monoclinic barium lanthanum niobium oxide (Ba₂LaNbO₆) [C2/m]; rSCAN; calculated largest eigenvalue gap in the neighborhood of the Fermi level: 3.515 eV; calculated occupied-unoccupied gap: 3.515 eV
orthorhombic magnesium zinc mercury selenide (MgZn₂HgSe₄) [Pmm2]; HSE06@PBE; calculated largest eigenvalue gap in the neighborhood of the Fermi level: 1.476 eV; calculated occupied-unoccupied gap: 1.476 eV
InAlS3 [R-3], Sn substituting for Al, 1 in 6; PBEsol; calculated largest eigenvalue gap in the neighborhood of the Fermi level: 0.868 eV; calculated occupied-unoccupied gap: 0.000 eV
monoclinic TeSe₅ [C2]; PBE+D3; calculated largest eigenvalue gap in the neighborhood of the Fermi level: 0.355 eV; calculated occupied-unoccupied gap: 0.355 eV